DFT results

When an In atom (bonded to 6 O; 2.55 Å from the defect) at an O vacancy (charge +2; the missing O was bonded to 2 In and 1 Ga; nearest metals In at 2.4 Å, In at 2.5 Å, Ga at 3.0 Å, In at 3.2 Å and Ga at 3.4 Å) in amorphous indium gallium oxide with an atomic In:Ga ratio of 3:1 is calculated with r2SCAN meta-GGA (remark: not checked against measurements; a learned potential made the glass; without the cell's charged background, about 0.2 eV higher per unit of positive charge; with the core hole its sign may differ), the initial-state In 1s binding energy relative to the average for indium in the defect-free film is 0.49 eV and the initial-state In 1s core-level binding energy shift relative to the same atom in the defect-free structure is 0.41 eV. We ran r2SCAN meta-GGA on an In atom (bonded to 5 O; to 6 O without the defect; 2.66 Å from the defect) at an O vacancy (charge +2; the missing O was bonded to 2 In and 2 Zn; nearest metals Zn at 1.8 Å, Zn at 2.4 Å, In at 2.6 Å, Zn at 2.6 Å and In at 2.7 Å) in amorphous indium zinc oxide with an atomic In:Zn ratio of 1:3 (remark: not checked against measurements; a learned potential made the glass; without the cell's charged background, about 0.2 eV higher per unit of positive charge; with the core hole its sign may differ) and found that its initial-state In 1s binding energy relative to the average for indium in the defect-free film is -0.19 eV and its initial-state In 1s core-level binding energy shift relative to the same atom in the defect-free structure is 0.20 eV. When an In atom (bonded to 4 O; to 5 O without the defect; 3.05 Å from the defect) at interstitial H (charge -1; as a hydroxyl; nearest metals Ga at 2.4 Å, In at 2.5 Å, Ga at 2.6 Å, In at 2.6 Å and In at 2.7 Å) in amorphous indium gallium oxide with an atomic In:Ga ratio of 2:1 is calculated with r2SCAN meta-GGA (remark: not checked against measurements; a learned potential made the glass; metals trap two of the electrons, and in HSE06 such forms are almost never as stable as charge +1; without the cell's charged background, about 0.2 eV higher per unit of positive charge; with the core hole its sign may differ), the initial-state In 1s binding energy relative to the average for indium in the defect-free film is 0.46 eV and the initial-state In 1s core-level binding energy shift relative to the same atom in the defect-free structure is 0.19 eV. We ran r2SCAN meta-GGA on an In atom (with a share of the trapped electrons; neighbours O at 2.12, 2.35 and 2.44 Å; nearest metal Zn at 2.85 Å; 2.89 Å from the defect) at interstitial H (charge -1; as a hydroxyl; nearest metals Zn at 2.3 Å, Zn at 2.5 Å, Zn at 2.6 Å, In at 2.9 Å and Zn at 2.9 Å) in non-crystalline In–Ga–Zn oxide with [In]:[Ga]:[Zn] = 1:1:2 (remark: not checked against measurements; a learned potential made the glass; it may ionize in a larger cell; metals trap two of the electrons, and in HSE06 such forms are almost never as stable as charge +1; includes a lasting rearrangement of the glass; without the cell's charged background, about 0.2 eV higher per unit of positive charge; with the core hole its sign may differ) and found that its initial-state In 1s binding energy relative to the average for indium in the defect-free film is 0.23 eV and its initial-state In 1s core-level binding energy shift relative to the same atom in the defect-free structure is 0.23 eV. We ran r2SCAN meta-GGA on an In atom (bonded to 5 O; 3.74 Å from the defect) at an O vacancy holding one H (charge -1; as H on metal; the missing O was bonded to 1 In and 2 Zn; nearest metals Zn at 1.9 Å, In at 2.2 Å, Zn at 2.4 Å, Ga at 3.0 Å and Zn at 3.5 Å) in amorphous InGaZnO₄ (a-InGaZnO₄) (remark: not checked against measurements; a learned potential made the glass; metals trap two of the electrons, and in HSE06 such forms are almost never as stable as charge +1; without the cell's charged background, about 0.2 eV higher per unit of positive charge; with the core hole its sign may differ) and found that its initial-state In 1s binding energy relative to the average for indium in the defect-free film is 0.32 eV and its initial-state In 1s core-level binding energy shift relative to the same atom in the defect-free structure is 0.25 eV. When an In atom (bonded to 6 O; 3.35 Å from the defect) at interstitial H (charge +1; as a hydroxyl; nearest metals Zn at 2.4 Å, In at 2.6 Å, Ga at 2.6 Å, In at 2.8 Å and In at 3.1 Å) in non-crystalline In–Ga–Zn oxide with [In]:[Ga]:[Zn] = 5:1:3 is calculated with r2SCAN meta-GGA (remark: not checked against measurements; a learned potential made the glass; without the cell's charged background, about 0.2 eV higher per unit of positive charge; with the core hole its sign may differ), the initial-state In 1s binding energy relative to the average for indium in the defect-free film is 0.12 eV and the initial-state In 1s core-level binding energy shift relative to the same atom in the defect-free structure is 0.16 eV. We ran r2SCAN meta-GGA on an In atom (bonded to 4 O; 3.77 Å from the defect) at an O vacancy (charge 0; the missing O was bonded to 2 In, 1 Ga and 1 Zn; nearest metals Zn at 1.4 Å, In at 2.3 Å, In at 2.4 Å, Ga at 2.4 Å and Zn at 3.5 Å) in non-crystalline In–Ga–Zn oxide with [In]:[Ga]:[Zn] = 2:1:1 (remark: not checked against measurements; a learned potential made the glass; it may ionize in a larger cell; with the core hole its sign may differ) and found that its initial-state In 1s binding energy relative to the average for indium in the defect-free film is 0.17 eV and its initial-state In 1s core-level binding energy shift relative to the same atom in the defect-free structure is -0.01 eV. We ran r2SCAN meta-GGA on an In atom (bonded to 5 O; 2.56 Å from the defect) at interstitial H (charge +1; as a hydroxyl; nearest metals Ga at 2.4 Å, In at 2.6 Å, In at 2.7 Å, In at 2.9 Å and In at 3.0 Å) in non-crystalline In–Ga–Zn oxide with [In]:[Ga]:[Zn] = 1:2:1 (remark: not checked against measurements; a learned potential made the glass; without the cell's charged background, about 0.2 eV higher per unit of positive charge; with the core hole its sign may differ) and found that its initial-state In 1s binding energy relative to the average for indium in the defect-free film is -0.02 eV and its initial-state In 1s core-level binding energy shift relative to the same atom in the defect-free structure is -0.05 eV.